First-principles data

Task: estimate the r²SCAN ΔSCF on r²SCAN+rVV10 geometries result for a surface Hf atom (bonded to 4 O and 2 F, and to O of the adsorbate; 1.0 Å below the adsorbate-free surface's top heavy atom) beside intact adsorbed iPrOH on fluorinated m-HfO2(001) with 7.6 bridging F/nm² (adsorption density 0.95 nm⁻²) (remark: its lab check passed, but had no case like this; one of several forms of this termination; the surface is metastable, as it has a lower form; less sure for a transition metal in a compound).
Answer: hafnium 4f7/2 core-electron binding energy shift (ΔCEBE) from the same level in the substrate 0.13 eV, initial-state contribution to the Hf 4f7/2 core-level shift relative to the substrate peak -0.17 eV and final-state contribution to the Hf 4f7/2 core-level shift relative to the substrate peak 0.30 eV